Computed values

formula & case & theory & remark & result \\
\hline
via-interface model of hcp Ru(0001) below and above 3 atomic planes of Ta-terminated rock-salt TaN(111) & stack listed bottom to top, 4:3:4 surface unit cells, maximum strain 0.3%, twist between close-packed rows of successive crystals 30° then 30° & r2SCAN + Landauer transport & this method missed its lab check on sharp joins of pure metals; an idealized interface & specific resistance (resistance × area) 0.914 fΩ m²; R̄ 60.3 %; Landauer–Büttiker conductance per unit area 0.6603 ×10¹⁵ S/m² \\
C54 TiSi$_2$ (122) twin boundary & lattice parameters ordered a < b < c & r2SCAN + Landauer transport & this method missed its lab check on pure metals' clean boundaries & specific resistance (resistance × area) 1.66 fΩ m²; R̄ 51.1 %; Landauer–Büttiker conductance per unit area 0.3077 ×10¹⁵ S/m² \\
Σ9(114)[1$\bar{1}$0] STGB in an fcc silver bicrystal & - & r2SCAN + Landauer transport & this method missed its lab check; a lower structure may exist; may depend on the cell's size & specific resistance (resistance × area) 0.106 fΩ m²; R̄ 8.46 %; Landauer–Büttiker conductance per unit area 0.7975 ×10¹⁵ S/m² \\
the asymmetric 54.0° grain boundary (-2 -11 8)/(-4 -1 2) (Σ63) in fcc Cu & - & r2SCAN + Landauer transport & this method missed its lab check & specific resistance (resistance × area) 0.189 fΩ m²; 1 − T̄ for electrons incident from the ($\bar{2}$ $\bar{1}$1 8) grain (T̄ = mean transmission probability) 18.3 %; 1 − T̄ for electrons incident from the ($\bar{4}$ $\bar{1}$ 2) grain (T̄ = mean transmission probability) 17.4 %; Landauer–Büttiker conductance per unit area 0.9470 ×10¹⁵ S/m² \\
fcc Ir(001)/O (15.2 atoms/nm²)/fcc Ir(001) interface & listed in order from bottom to top, close-packed rows aligned in plane & PBEsol+SOC + Landauer transport & the same calculation in r2SCAN missed its lab check on sharp joins of pure metals; an idealized interface; a lower structure may exist & specific resistance (resistance × area) 0.938 fΩ m²; R̄ 64.5 %; Landauer–Büttiker conductance per unit area 0.6879 ×10¹⁵ S/m² \\
the (116)[1-10] symmetric tilt grain boundary in C11b MoSi2 & - & r2SCAN + Landauer transport & this method missed its lab check on pure metals' clean boundaries; sensitive to the cell, as the crystal has few channels; may not be converged & specific resistance (resistance × area) 3.96 fΩ m²; R̄ 35.0 %; Landauer–Büttiker conductance per unit area 0.08827 ×10¹⁵ S/m² \\
Σ9 (111)/(-1-15)[1-10] asymmetric tilt grain boundary in bcc W & - & PBEsol+SOC + Landauer transport & the same calculation in r2SCAN missed its lab check & specific resistance (resistance × area) 1.83 fΩ m²; 1 − T̄ for electrons incident from the (111) grain (T̄ = mean transmission probability) 58.9 %; 1 − T̄ for electrons incident from the ($\bar{1}$$\bar{1}$5) grain (T̄ = mean transmission probability) 60.0 %; Landauer–Büttiker conductance per unit area 0.3252 ×10¹⁵ S/m² \\
bcc Mo(110) / 7.2 N atoms per nm² / hcp Ru(0001) junction & stacking from bottom to top, 14:15 coincidence cell, strain ≤ 1.4%, close-packed rows rotated by 11° from one crystal to the next & r2SCAN + Landauer transport & this method missed its lab check on sharp joins of pure metals; an idealized interface & specific resistance (resistance × area) 1.17 fΩ m²; average electron reflection coefficient, incident from the bottom Mo 55.2 %; R̄ (incident from top Ru) 68.3 %; Landauer–Büttiker conductance per unit area 0.5288 ×10¹⁵ S/m² \\